Computed values

- hydroxylated α-Al2O3(0001), with 15.3 bridging OH per nm², band of the rock of CH3 bonded to Si (the 2nd highest in wavenumber of 3 such; 2 modes per cell) at the reacting site before the step O-SiMe3* + TiCl4 → O-TiCl3* + SiMe3Cl (earlier: SiMe3(NMe2) binds at O-H and loses NMe2 as HNMe2), 1.4 nm² cell: rev-vdW-DF2 (remark: not checked against measurements) IR intensity per cell with the field normal to the surface 3.1 km/mol
- α-cristobalite SiO2(101) with 4.9 single silanols per nm², band of the O-H stretch of weakly hydrogen-bonded OH bonded to Si (the lower in wavenumber of 2 such; one mode per cell) at the reacting site after the step O-SiMe3* + AlMe3 → O-AlMe2* + SiMe4 (earlier: SiMe3(NMe2) binds at O-H and loses NMe2 as HNMe2), 1.6 nm² cell: rev-vdW-DF2 (remark: not checked against measurements; the product may have lower forms) IR intensity per cell with the field normal to the surface 94 km/mol